At the r2SCAN level, cubic Pt6CaSrO8 (Pm-3) (remark: doubtful: it includes the strain energy of another functional's geometry) shows a formation enthalpy of -1.25 eV per atom.
According to PBEsol, rhombohedral CrAlMo4N6 (R3) (remark: doubtful: the cell and its end members may not have kept one structure) has a Mo2CrN3–Mo2AlN3 mixing energy (R32 endmembers as reference) of -6.470 meV/atom.
At the rSCAN level, diamond cubic Si (Fd-3m) shows a calculated largest spacing between adjacent energy levels near the Fermi level of 0.767 eV and a calculated HOMO-LUMO gap of 0.767 eV. Experiment gives Si (Fd-3m) a band gap of 1.1 eV (crystalline).
According to HSE06@PBE, the (1 0 0) surface of tetragonal NaLuSSe (I41md) (11.2 Å thin film) has an ionisation energy of 5.75 eV.
According to PET-MAD-S 1.6 (machine-learned potential), cubic ordered Al0.75In0.25N (Pm-3m) has an AlN–InN mixing energy (Fm-3m endmembers as reference) of 243.0 meV/atom.
At the PBE level, monoclinic WTa (P2/m) shows an a-axis lattice constant of 2.826 Å, a unit cell dimension b of 4.584 Å, a unit cell dimension c of 7.909 Å, a ρ_calc of 17.74 g/cm³, an average nearest-neighbor distance of 2.751 Å and a β angle of the conventional unit cell of 90.64 deg.
According to TPSS, In substituting for V in MnV (Pm-3m) (1 in 16) has a density of electronic states g(E) within roughly 0.4 eV on either side of the Fermi level of 0.519 states/eV per atom.
At the r2SCAN+D3(BJ) level, monoclinic ordered MoS1.5Se0.5 (Pm) shows a mean interlayer d-spacing of 6.235 Å.
At the HSE06 level, Te_Se in orthorhombic CdMgSSe (Pmm2) (1/8 substitution) shows a calculated largest spacing between adjacent energy levels near the Fermi level of 2.512 eV and a calculated HOMO-LUMO gap of 2.512 eV.
At the RPBE level, a two-dimensional structure of SnZrPtSe6 shows an ionisation energy of 5.51 eV.
According to LDA, the (010) surface of Ge3SSeTe (Cm) (6.0 Å film) has a calculated energy gap of 0.93 eV.
At the r2SCAN level, tetragonal ZrHf3Sr4O12 (P4/m) shows a CBM effective mass of 0.66 m_e.